Calculated properties

We ran transition-state theory on rev-vdW-DF2//r2SCAN+rVV10 on the etch step Cl2(g) → Cl (on the site's neighbour Ge) + Cl (on the site's own Si), with the surface's Si-Ge parted (the first reaction of Cl2 near the Si-Si back bond of (*Ge)(*GeH)(*Si)SiH) on hydrogen-passivated Si0.5Ge0.5(100)-2×1 surface with a single H bonded to every dimer atom (at a site with one Si that starts bonded to H at 1.49, Si at 2.36, Ge at 2.40 and Ge at 2.45 Å, 1.22 nm² cell) (remark: r2SCAN+rVV10 missed its lab check on barriers; another bond may react more easily; one random arrangement of the alloy) and found that its decadic logarithm of the barrier-crossing frequency per vacant site in s⁻¹ from the gas at 1 Torr and 25 °C is 4.3, its decadic logarithm of the barrier-crossing frequency per vacant site in s⁻¹ from the gas at 1 Torr and 250 °C is 3.7, its decadic logarithm of the barrier-crossing frequency per vacant site in s⁻¹ from the gas at 1 Torr and 600 °C is 3.6, its decadic logarithm of the barrier-crossing rate constant in s⁻¹ from the adsorbed state at 25 °C is 9.4, its decadic logarithm of the barrier-crossing rate constant in s⁻¹ from the adsorbed state at 250 °C is 10.7 and its decadic logarithm of the barrier-crossing rate constant in s⁻¹ from the adsorbed state at 600 °C is 11.4.
We ran transition-state theory on RPBE//r2SCAN+rVV10 on the reaction O-Mn(iPr-amd)* + H2S → O-Mn(SH)* + HiPr-amd (co-reactant's ligand exchange; following O-H* + Mn(iPr-amd)2 → O-Mn(iPr-amd)* + HiPr-amd; the grafted Mn is bonded to one O and one OH of the surface; iPr-amd = N,N'-diisopropylacetamidinato) on α-cristobalite SiO2(101) with 4.9 single silanols per nm² (1.63 nm² cell) (remark: r2SCAN+rVV10 missed its lab check on barriers; a barrierless path may exist; a lower path may exist) and found that its log10 of the number of barrier crossings per second per free site from the gas at 1 Torr, 100 °C is -1.3, its log10 of the number of barrier crossings per second per free site from the gas at 1 Torr, 200 °C is -0.6, its log10 of the number of barrier crossings per second per free site from the gas at 1 Torr, 300 °C is -0.2 and its log10 of the number of barrier crossings per second per free site from the gas at 1 Torr, 400 °C is 0.2.
We ran transition-state theory on r2SCAN+rVV10 on the reaction SiH3CH3(g) → SiH3* + CH3* (dissociative adsorption; the two halves go to neighbouring atoms of two dimers in one row) at whichever two nearby dimer atoms give the lowest path (bare Ge and bare Ge) on clean Ge(001)-(2×1) surface (2.56 nm² surface cell) (remark: this method missed its lab check on barriers; a lower path may exist) and found that its log10 of the number of barrier crossings per second per free site from the gas at 1 Torr, 300 °C is -7.2, its log10 of the number of barrier crossings per second per free site from the gas at 1 Torr, 400 °C is -5.9, its log10 of the number of barrier crossings per second per free site from the gas at 1 Torr, 500 °C is -5.0, its log k (base 10, s⁻¹) referenced to the adsorbed state, T = 300 °C is -0.6, its log k (base 10, s⁻¹) referenced to the adsorbed state, T = 400 °C is 1.2 and its log k (base 10, s⁻¹) referenced to the adsorbed state, T = 500 °C is 2.6.
When the etch step (*N)2(*NH)SiCl + HF(g) → (*N)(*NH)SiClF + *NH (HF breaking the Si-N back bond (to *N)) on Cl/NH-terminated β-Si3N4(0001) (6.0 Cl/nm², 6.0 NH/nm²) (1.50 nm² surface cell) is calculated with transition-state theory on HSE06-D3(BJ)//r2SCAN+rVV10 (remark: r2SCAN+rVV10 missed its lab check on barriers; a higher saddle may lie on the way), the decadic logarithm of the barrier-crossing frequency per vacant site in s⁻¹ from the gas at 1 Torr and 25 °C is -26.3, the decadic logarithm of the barrier-crossing frequency per vacant site in s⁻¹ from the gas at 1 Torr and 250 °C is -14.1, the decadic logarithm of the barrier-crossing frequency per vacant site in s⁻¹ from the gas at 1 Torr and 600 °C is -7.5 and the decadic logarithm of the barrier-crossing rate constant in s⁻¹ from the adsorbed state at 25 °C is -19.9.
We ran transition-state theory on ωB97M-V//r2SCAN+rVV10 on the reaction H2O(g) → OH* + H* (dissociative adsorption; OH goes to the Ga atom and H to the As atom) at two bonded surface atoms (bare Ga and bare As) on adsorbate-free GaAs(110) (1.35 nm² surface cell) (remark: r2SCAN+rVV10 missed its lab check on barriers) and found that its log10 of the number of barrier crossings per second per free site from the gas at 1 Torr, 400 °C is -2.7, its log10 of the number of barrier crossings per second per free site from the gas at 1 Torr, 550 °C is -1.7, its log10 of the number of barrier crossings per second per free site from the gas at 1 Torr, 700 °C is -1.0, its log k (base 10, s⁻¹) referenced to the adsorbed state, T = 400 °C is 1.4, its log k (base 10, s⁻¹) referenced to the adsorbed state, T = 550 °C is 3.6 and its log k (base 10, s⁻¹) referenced to the adsorbed state, T = 700 °C is 5.0.
When the reaction O-H* + BF3 → O-BF2* + HF (first ligand exchange) on hydroxylated Al2O3(0001) of the α phase, with 15.3 bridging OH groups per nm² (1.37 nm² supercell) is calculated with transition-state theory on r2SCAN+rVV10 (remark: this method missed its lab check on barriers; a higher saddle may lie on the way; the products lie above the transition state), the log10 of the number of barrier crossings per second per free site from the gas at 1 Torr and 400 °C is 3.6, the decadic logarithm of the unimolecular rate constant (s⁻¹) for reaction of the adsorbed complex at 100 °C is -2.7, the decadic logarithm of the unimolecular rate constant (s⁻¹) for reaction of the adsorbed complex at 200 °C is 0.7, the decadic logarithm of the unimolecular rate constant (s⁻¹) for reaction of the adsorbed complex at 300 °C is 2.8 and the decadic logarithm of the unimolecular rate constant (s⁻¹) for reaction of the adsorbed complex at 400 °C is 4.4.
When the etch step (*Si)2(*SiH)Si• + CH3Cl(g) → (*Si)2(*SiH)SiCl + CH3(g) (the dangling bond taking Cl from CH3Cl) on dimerized Si(100)-(2×1) with one terminal Si-H bond per dimer atom (1.18 nm² surface cell) is calculated with transition-state theory on r2SCAN+rVV10 (remark: this method missed its lab check on barriers; semilocal DFT tends to lower or remove radicals' barriers), the decadic logarithm of the barrier-crossing frequency per vacant site in s⁻¹ from the gas at 1 Torr and 25 °C is 2.6, the decadic logarithm of the barrier-crossing frequency per vacant site in s⁻¹ from the gas at 1 Torr and 250 °C is 3.1, the decadic logarithm of the barrier-crossing frequency per vacant site in s⁻¹ from the gas at 1 Torr and 600 °C is 3.6, the decadic logarithm of the barrier-crossing rate constant in s⁻¹ from the adsorbed state at 25 °C is 8.5, the decadic logarithm of the barrier-crossing rate constant in s⁻¹ from the adsorbed state at 250 °C is 10.2 and the decadic logarithm of the barrier-crossing rate constant in s⁻¹ from the adsorbed state at 600 °C is 11.2.
We ran transition-state theory on r2SCAN+rVV10 on the reaction PH3(g) → PH2* + H* (dissociative adsorption) at the two atoms of one dimer (bare C and bare C) on otherwise H-covered diamond(001)-2×1 (1.01 nm² cell) (remark: this method missed its lab check on barriers; a lower path may exist) and found that its log10 of the number of barrier crossings per second per free site from the gas at 1 Torr, 700 °C is 3.6, its log10 of the number of barrier crossings per second per free site from the gas at 1 Torr, 900 °C is 3.7 and its log10 of the number of barrier crossings per second per free site from the gas at 1 Torr, 1100 °C is 3.8.
We ran transition-state theory on r2SCAN+rVV10 on the reaction O-H* + GaMe3 → O-GaMe2* + CH4 (first ligand exchange) on monoclinic HfO2(-111) surface, hydroxylated to 2.3 terminal OH nm⁻² and 2.3 bridging OH nm⁻², with 2.3 H2O nm⁻² (1.31 nm² surface cell) (remark: this method missed its lab check on barriers) and found that its log10 of the number of barrier crossings per second per free site from the gas at 1 Torr, 200 °C is 4.3, its log10 of the number of barrier crossings per second per free site from the gas at 1 Torr, 300 °C is 3.5 and its log10 of the number of barrier crossings per second per free site from the gas at 1 Torr, 400 °C is 3.0.